{"formula": "RhF6(a) → RhF5(a) + F(a) on the Rh(111) surface with a preadsorbed silicon density of 9.9 atoms/nm²", "case": "1.01 nm² cell", "xc": "harmonic transition-state theory on r²SCAN+rVV10//rev-vdW-DF2", "remark": "the same calculation in rev-vdW-DF2 missed its lab check on clean surfaces' barriers; an adsorbed state may be short-lived; it may split as it lands; the slab's lower magnetic state isn't used; may be too fast, as any rise to the separated fragments isn't counted; further bonds break past the saddle", "log10 of the forward rate constant in s⁻¹ (200 °C)": 12.0, "log10 of the forward rate constant in s⁻¹ (300 °C)": 12.2, "log10 of the forward rate constant in s⁻¹ (400 °C)": 12.3}
{"formula": "RuOF4(a) → RuF4(a) + O(a) on the Ru(0001) surface with a preadsorbed zinc density of 15.7 atoms/nm²", "case": "1.02 nm² cell", "xc": "harmonic transition-state theory on optB88-vdW//rev-vdW-DF2", "remark": "the same calculation in rev-vdW-DF2 missed its lab check on clean surfaces' barriers; an adsorbed state may be short-lived; the barrier may be far too high, as the path may not begin at the reactant's lowest pose; may be too fast, as any rise to the separated fragments isn't counted", "log10 of the forward rate constant in s⁻¹ (200 °C)": 7.1, "log10 of the forward rate constant in s⁻¹ (300 °C)": 7.9, "log10 of the forward rate constant in s⁻¹ (400 °C)": 8.5}